Computed values

r2SCAN+rVV10 predicts that a sheet of Mo2SSe3 (C2/m) (1 layer) (remark: doubtful) has an electron affinity of 4.13 eV.
PBEsol gives the Ag<sub>2</sub>InSn(010) surface (P2<sub>1</sub>/m) (d<sub>slab</sub> = 4.9 Å) a density of states within about 0.2 eV of the Fermi level of 0.393 states/eV per atom.
r²SCAN gives a sheet of In2SbI (P63mc) (1 layer) (remark: doubtful) an ionization energy of 4.69 eV.
r²SCAN gives neutral antisite Zn on the Cu sublattice (site 3 of 3) in CuZnO<sub>2</sub> (P3m1) (48-atom simulation cell) a mean outward shift of the defect site's first shell of neighbours of 0.017 Å and a largest shift of a host atom of 0.051 Å.
PBE gives the δ′-NbN(10-10) surface (P6<sub>3</sub>/mmc) (d<sub>slab</sub> = 10.3 Å) a density of states within about 0.2 eV of the Fermi level of 0.503 states/eV per atom.
r²SCAN gives the B<sub>3</sub>PAsSb(11-20) surface (P3m1) (d<sub>slab</sub> = 6.8 Å) an ionization energy of 5.25 eV.
r²SCAN predicts that the (11-20) surface of NaCoOTe (R3m) (9.8 Å film) (remark: doubtful: the cells may differ in a second way, such as a distortion that only some of them made, so their differences needn't come from the stated change) has an electron affinity of 3.86 eV.
PBEsol predicts that the (010) surface of B3AlP2As2 (Cm) (6.8 Å film) has an electron affinity of 4.85 eV.
PBE gives ordered Hf<sub>0.2</sub>Ti<sub>0.8</sub>N (Immm) (remark: doubtful: it includes the strain energy of another functional's geometry) a formation energy of -1.72 eV/atom.
LDA predicts that GaAlO3 (R-3) has a lattice constant a of 4.847 Å, a lattice constant c of 13.14 Å, a density of 5.392 g/cm³, a mean distance to the nearest neighbour of 1.869 Å and a mean distance from Ga to its 6 nearest neighbours of 1.990 Å.
PW91 predicts that In2Si2O7 (C2/m) has a calculated smallest direct gap of 2.893 eV.
MACE-MPA-0+D3(BJ) (machine-learned potential) predicts that the RuAl<sub>2</sub>(100) surface (I4/mmm) (d<sub>slab</sub> = 9.5 Å) has a surface energy of 2.75 J/m2.